First-principles data

According to PBEsol, PdTeSe4 [P2/m, No. 10] has a polycrystalline transverse sound velocity of 1.772 km/s and a θD from the mean sound velocity of 209.4 K. At the PBEsol level, MgHgTe2 [Amm2, No. 38] shows a polycrystalline transverse sound velocity of 1.245 km/s and a θD from the mean sound velocity of 128.8 K. According to PET-OMAD-S+D3(BJ) (machine-learned potential), In2AlGaSe4 [Cm, No. 8] (remark: doubtful: it relaxed to a cell whose proportions differ from the given one's by over 8%) has a polycrystalline transverse sound velocity of 1.697 km/s and a θD from the mean sound velocity of 195.8 K. At the PBEsol level, WRuCoCu [Pmmm, No. 47] shows a polycrystalline transverse sound velocity of 2.987 km/s and a θD from the mean sound velocity of 428.3 K. According to PBEsol, La2Rh4FeNiB2 [I4/mmm, No. 139] has a polycrystalline transverse sound velocity of 2.597 km/s and a θD from the mean sound velocity of 355.6 K. According to MACE-MPA-0 (machine-learned potential), Cu2CdSnSe3S [Cm, No. 8] has a polycrystalline transverse sound velocity of 1.853 km/s and a θD from the mean sound velocity of 213.7 K. According to PBEsol, YSc5WO12 [P1, No. 1] has a polycrystalline transverse sound velocity of 3.898 km/s and a θD from the mean sound velocity of 573.5 K. According to MACE-MPA-0 (machine-learned potential), MoSiGe [P3_212, No. 153] has a polycrystalline transverse sound velocity of 4.073 km/s and a θD from the mean sound velocity of 553.4 K. At the PET-OMAD-S (machine-learned potential) level, TaNb3P2N2 [Cm, No. 8] shows a polycrystalline transverse sound velocity of 3.499 km/s and a θD from the mean sound velocity of 490.7 K. At the PBEsol level, MnRh4 [I4/m] (remark: not the ground state) shows a polycrystalline transverse sound velocity of 3.482 km/s and a θD from the mean sound velocity of 486.7 K. At the HISS level, AlB2P2Sb [P3m1] shows a polycrystalline transverse sound velocity of 4.773 km/s and a θD from the mean sound velocity of 616.5 K. At the PET-OMat-S (machine-learned potential) level, SrCa2In2As4 [C2/m, No. 12] shows a polycrystalline transverse sound velocity of 2.195 km/s and a θD from the mean sound velocity of 233.9 K. According to PET-OMAD-S (machine-learned potential), CaTlInBr3Cl [Cm] has a polycrystalline transverse sound velocity of 1.179 km/s and a θD from the mean sound velocity of 122.0 K. According to PBEsol, Mn4CP [I422, No. 97] has a polycrystalline transverse sound velocity of 3.349 km/s and a θD from the mean sound velocity of 532.6 K. At the HSE06 level, K2AuBr3Cl [Amm2, No. 38] shows a polycrystalline transverse sound velocity of 1.245 km/s and a θD from the mean sound velocity of 127.2 K. According to PET-OMAD-S (machine-learned potential), SrAgIBr5 [P1] has a polycrystalline transverse sound velocity of 1.071 km/s and a θD from the mean sound velocity of 107.5 K. According to HSE06, NbVB2 [Amm2] has a polycrystalline transverse sound velocity of 5.781 km/s and a θD from the mean sound velocity of 877.8 K. According to PBEsol, TiVCo2P2 [P-4m2, No. 115] has a polycrystalline transverse sound velocity of 4.010 km/s and a θD from the mean sound velocity of 570.2 K. According to PBEsol, MgMnCo4Au2N2 [I4/mmm, No. 139] has a polycrystalline transverse sound velocity of 2.846 km/s and a θD from the mean sound velocity of 421.5 K. According to PBEsol, Lu2S2Te [Immm, No. 71] has a polycrystalline transverse sound velocity of 2.068 km/s and a θD from the mean sound velocity of 227.6 K. According to PBEsol, Li2HgSnSeTe3 [Cm, No. 8] has a polycrystalline transverse sound velocity of 1.370 km/s and a θD from the mean sound velocity of 147.1 K. At the PBEsol level, Lu4S4TeSe [C2/m, No. 12] shows a polycrystalline transverse sound velocity of 2.123 km/s and a θD from the mean sound velocity of 237.2 K. According to PBEsol, Mn3CoSn8 [P422, No. 89] (remark: doubtful) has a polycrystalline transverse sound velocity of 2.579 km/s and a θD from the mean sound velocity of 321.8 K. According to LDA, Cd3SSeTe [Cm] has a polycrystalline transverse sound velocity of 1.717 km/s and a θD from the mean sound velocity of 189.0 K. At the PET-OMAD-S (machine-learned potential) level, Pt9Cd2In [P-3m1, No. 164] shows a polycrystalline transverse sound velocity of 1.761 km/s and a θD from the mean sound velocity of 235.5 K. At the PBEsol level, InBPAs [Pmm2, No. 25] shows a polycrystalline transverse sound velocity of 2.880 km/s and a θD from the mean sound velocity of 360.6 K. At the HSE06 level, IrCu3 [Pmmm] shows a polycrystalline transverse sound velocity of 1.962 km/s and a θD from the mean sound velocity of 282.5 K. According to PBEsol, Ba3Sr3B2P2O6 [P-6m2] has a polycrystalline transverse sound velocity of 2.740 km/s and a θD from the mean sound velocity of 332.6 K. According to MACE-MPA-0 (machine-learned potential), MgCdSn2O6 [Pm] has a polycrystalline transverse sound velocity of 2.543 km/s and a θD from the mean sound velocity of 347.9 K. At the PET-OMat-S (machine-learned potential) level, Cs2Pb2Br3Cl3 [Cm, No. 8] shows a polycrystalline transverse sound velocity of 1.220 km/s and a θD from the mean sound velocity of 120.7 K. According to PBEsol, RuCoPbO6 [P312] has a polycrystalline transverse sound velocity of 2.696 km/s and a θD from the mean sound velocity of 388.6 K. According to PET-OMat-S (machine-learned potential), Hf3Zr5S4 [Cm, No. 8] has a polycrystalline transverse sound velocity of 2.791 km/s and a θD from the mean sound velocity of 341.8 K.